Simulation summary

1. a-InGaZnO (In:Ga:Zn = 2:3:1), O atom (bonded to 2 In and 1 Ga; 2.81 Å from the defect) at an O vacancy holding two H (charge +2; as one H on metal and a hydroxyl; the missing O was bonded to 1 In, 2 Ga and 1 Zn; nearest metals Ga at 1.8 Å, Ga at 2.3 Å, In at 2.4 Å, Zn at 2.8 Å and Ga at 3.4 Å): LAK on r²SCAN geometries (remark: such values missed their lab check; a learned potential made the glass) ¹⁷O quadrupolar coupling constant C_Q 3.39 MHz
2. a-InGaZnO (In:Ga:Zn = 1:3:6), O atom (bonded to 2 Ga and 1 Zn; 2.57 Å from the defect) at interstitial H (charge -1; as a hydroxyl; nearest metals Zn at 2.4 Å, In at 2.6 Å, Ga at 2.6 Å, Ga at 2.6 Å and Zn at 2.7 Å): r2SCAN (remark: such values missed their lab check; a learned potential made the glass; metals trap two of the electrons, and in HSE06 such forms are almost never as stable as charge +1) ¹⁷O quadrupolar coupling constant C_Q 5.03 MHz, quadrupolar asymmetry parameter ηQ 0.18
3. a-InGaZnO (In:Ga:Zn = 5:1:6), O atom (bonded to 1 In and 2 Zn; 3.37 Å from the defect) at an O vacancy holding two H (charge 0; as two H on metals; the missing O was bonded to 1 In and 2 Zn; nearest metals Zn at 1.9 Å, In at 2.1 Å, Zn at 2.1 Å, Zn at 2.8 Å and Zn at 3.0 Å): HSE06 on r²SCAN geometries (remark: such values missed their lab check; a learned potential made the glass; includes a lasting rearrangement of the glass) ¹⁷O quadrupolar coupling constant C_Q 4.40 MHz
4. amorphous In-Ga-Zn oxide (In:Ga:Zn = 1:3:2), O atom (bonded to 3 Ga; 2.57 Å from the defect) at interstitial H (charge +1; as a hydroxyl; nearest metals Zn at 2.3 Å, In at 2.6 Å, Ga at 2.8 Å, Zn at 2.9 Å and Ga at 2.9 Å): HSE06 on r²SCAN geometries (remark: such values missed their lab check; a learned potential made the glass; includes a lasting rearrangement of the glass) ¹⁷O quadrupolar coupling constant C_Q 5.69 MHz
5. amorphous In-Ga-Zn oxide (In:Ga:Zn = 2:1:2), O atom (bonded to 2 In, 1 Ga and 1 Zn; 2.96 Å from the defect) at an O vacancy (charge 0; the missing O was bonded to 2 Ga and 1 Zn; nearest metals Ga at 1.3 Å, Zn at 1.9 Å, Ga at 2.7 Å, Zn at 2.8 Å and In at 3.4 Å): r2SCAN (remark: such values missed their lab check; a learned potential made the glass; includes a lasting rearrangement of the glass) ¹⁷O quadrupolar coupling constant C_Q 2.36 MHz, quadrupolar asymmetry parameter ηQ 0.75
6. amorphous Ga-Zn oxide (Ga:Zn = 2:1), O atom (bonded to 2 Ga and 1 Zn; 2.66 Å from the defect) at an O vacancy holding one H (charge +1; as H on metal; the missing O was bonded to 2 Ga and 2 Zn; nearest metals Ga at 2.2 Å, Zn at 2.4 Å, Ga at 2.4 Å, Zn at 2.6 Å and Ga at 3.5 Å): HSE06 on r²SCAN geometries (remark: such values missed their lab check; a learned potential made the glass) ¹⁷O quadrupolar coupling constant C_Q 5.71 MHz
7. a-Ga2O3, O atom (bonded to 4 Ga; 2.53 Å from the defect) at an O vacancy (charge +2; the missing O was bonded to 3 Ga; nearest metals Ga at 1.4 Å, Ga at 2.0 Å, Ga at 2.3 Å, Ga at 2.7 Å and Ga at 3.3 Å): r2SCAN (remark: such values missed their lab check; a learned potential made the glass; the sign means little, as η is near 1) ¹⁷O quadrupolar coupling constant C_Q -3.63 MHz, quadrupolar asymmetry parameter ηQ 0.98
8. a-In2O3, O atom (bonded to 4 In; 3.99 Å from the defect) at interstitial H (charge -1; as a hydroxyl; nearest metals In at 2.6 Å, In at 2.7 Å, In at 2.9 Å, In at 3.2 Å and In at 3.2 Å): HSE06 on r²SCAN geometries (remark: such values missed their lab check; a learned potential made the glass; metals trap two of the electrons, and in HSE06 such forms are almost never as stable as charge +1; includes a lasting rearrangement of the glass) ¹⁷O quadrupolar coupling constant C_Q 3.44 MHz